Computed values

gaseous SiHMeCl2, name: dichloro(methyl)silane by ωB97X-D3(BJ) => angle Cl-Si-H 108 degrees
Si(001)-(2×1) surface terminated with hydrogen except at the reaction site, band of the Si-H stretch of SiH bonded to Cl and two Si (one mode per cell) at the reacting site before the step Cl* + H* → HCl(g) (with one atom from each of two neighbouring top atoms that aren't dimerised (SiH-Cl and GeH-H); each site atom also has an outer H), 2.4 nm² supercell by rev-vdW-DF2 => harmonic normal-mode frequency 2086 cm-1
amorphous In2O3, In atom (bonded to 6 O at 2.14 to 2.30 Å), defect-free, quenched sample 1 by r2SCAN (remark: such values missed their lab check, which had only other elements; a learned potential made the glass) => C_Q(¹¹⁵In) -168 MHz, EFG asymmetry parameter η 0.69
Al (space group Fm-3m), cleavage through a sheet of interstitial H in the (111) plane, 14.52 H per nm² or 1 per primitive cell of the plane, neutral cell, cut between atomic planes 2.30 Å apart, with H on the relaxed surface after cleaving by r2SCAN => E_vac − E_F (of the face with H) 3.6 eV
gas-phase DEA reaction CHClI + e⁻ → CHCl⁻ + I by CCSD(T)//ωB97X-D3(BJ) (remark: not checked against measurements) => 0 K thermochemical limit for the reaction 1.08 eV
Si2N2O (space group Cmc21), F on O's site next to a vacancy of Si, charge -2, spin 1/2, about C1 symmetry, nucleus: N with 2 Si at 1.62 to 1.63 Å, 3.0 Å from the atom with the most spin by PBEsol on HSE06 geometries => isotropic ¹⁴N hfcc 24.6 MHz, b(¹⁴N) in A∥ = a + 2b 5.82 MHz, ¹⁴N quadrupole coupling constant e²qQ/h -1.26 MHz, spin density integrated over the atom's Voronoi cell 0.132 electrons
a-InGaZnO4 model prepared by cooling at 3 K/ps, In atom (neighbours O at 2.04, 2.11, 2.16 and 2.24 Å; H at 1.78 Å; nearest metal In at 3.09 Å; 1.78 Å from the defect) at interstitial H (charge -1; as H on metal; nearest metals In at 1.8 Å, Ga at 1.9 Å, Ga at 2.5 Å, Ga at 2.8 Å and In at 3.8 Å) by LAK ΔSCF on r2SCAN geometries (remark: not checked against measurements; a learned potential made the glass; usually not the lowest form at this charge; includes a lasting rearrangement of the glass; without the cell's charged background, about 0.2 eV higher per unit of positive charge) => core-electron binding energy shift ΔCEBE of In 3d from the In mean in the defect-free film -0.14 eV
Al2O3 (space group R-3c), corundum structure, (01-12)[0-111] shear, all other stress components relaxed by r2SCAN => Al-O bond length (most elongated bond of this type) under a shear strain of 17.5% 2.147 Å, Al-O bond length (most elongated bond of this type) under a shear strain of 18.4% 2.194 Å, Al-O bond length (most elongated bond of this type) under a shear strain of 18.8% 2.235 Å, Al-O bond length (most elongated bond of this type) under a shear strain of 19.2% 2.595 Å, Al-O bond length (most elongated bond of this type) under a shear strain of 21% 2.827 Å
splitting of a free CH3Br molecule into neutral CH3 and Br fragments by CCSD(T)//ωB97X-D3(BJ) (remark: not checked against measurements) => dissociation energy at 0 K 2.90 eV
TiSi2 (space group Cmcm), interstitial F (F_{i}), P_HF = P_H2 = 1 bar, solid solution only, compounds not considered by r2SCAN (remark: not checked against measurements) => base-10 logarithm of the solid solubility of fluorine at 100 °C in atoms per matrix atom -47.0, base-10 logarithm of the solid solubility of fluorine at 400 °C in atoms per matrix atom -28.1, base-10 logarithm of the solid solubility of fluorine at 800 °C in atoms per matrix atom -19.2
reaction IrH(PF3)4(g) + 1/2 Si2Cl6(g) + H2(g) → IrSi(s) + 4 PF3(g) + 3 HCl(g) by ωB97M(2) with measured sublimation enthalpies and rev-vdW-DF2's formation energy of the solid (remark: the same calculation in ωB97M-V missed its lab check) => ΔH_r at 298 K 3.85 eV
4H-SiC(0001) surface with each topmost Si atom capped by one H atom, surface Si atom (bonded to 3 C, and to Mo of the adsorbate; level with the adsorbate-free surface's top heavy atom) beside the adsorbed product of the step Si-H* + MoO2Cl2 → Si-MoO2Cl* + HCl, areal coverage of 1.02 per square nanometer by r2SCAN ΔSCF on r2SCAN+rVV10 geometries (remark: its lab check passed, but had no case like this; the product may have lower forms) => Si 2p3/2 binding energy (referenced to the vacuum level of the adsorbate-free surface, calibrated to one measured line) 105.32 eV, Si 2p3/2 core-level shift with respect to the substrate line -0.31 eV, initial-state term of ΔE_B(Si 2p3/2) relative to the substrate line -0.14 eV, final-state contribution to the Si 2p3/2 core-level shift relative to the substrate peak -0.17 eV
cubic BAs (space group F-43m), C replacing As (C_{As}), charge -1, atom: As with 4 B at 2.06 to 2.14 Å, 3.3 Å from the defect by PBEsol ΔSCF on r2SCAN geometries (remark: such values missed their lab check) => ΔE_B(As 3d) relative to the perfect crystal -0.47 eV
Ca-substituted m-phase Hf0.5Zr0.5O2 (P21/c) with a Ca cation fraction of 3.12% and a compensating O-vacancy fraction of 1.56%, zero pressure, one Zr16Hf15CaO63 SQS by LDA (remark: not checked against measurements) => relative energy with respect to the ferroelectric Pca2_1 phase -36.7 meV per formula unit
decomposition of surface-bound CN into carbon and N adatoms on Ru(0001) by harmonic transition-state theory on r2SCAN+rVV10//rev-vdW-DF2 (remark: the same calculation in rev-vdW-DF2 missed its lab check on barriers; the barrier may be too low, as DFT didn't follow the whole path) => log10(k_f/s⁻¹) at 200 °C -2.4, log10(k_f/s⁻¹) at 300 °C 0.2, log10(k_f/s⁻¹) at 400 °C 2.1, log10 of the reverse rate constant in s⁻¹ at 300 °C, per site at unit coverages -8.4
aqueous cleavage of the Si-O bond of SiH(OSiH3)2-OSiH3 (a cluster model of hydrogen silsesquioxane) by acid hydrolysis with H3O⁺, 3 extra explicit H2O, [etchant] = 1 M, associative pathway by ωB97M-V/SMD//B3LYP-D4 (remark: this method missed its lab check; probably too high, as the hydronium must stay beside the bond) => Gibbs free energy of the reactant complex relative to the separated reactants at 25 °C 48.2 kJ/mol, Gibbs free energy of the first transition state (Si-O bond formation and H transfer) relative to the separated reactants at 25 °C 89.9 kJ/mol, ΔG of the first intermediate (adduct) vs. separated reactants at 25 °C 78.2 kJ/mol, Gibbs free energy of the second intermediate (adduct) relative to the separated reactants at 25 °C 79.8 kJ/mol, ΔG(separated reactants → TS2) for Si–O bond cleavage with transfer of hydrogen at 25 °C 88.8 kJ/mol, ΔG of the product complex vs. separated reactants (25 °C) 59.4 kJ/mol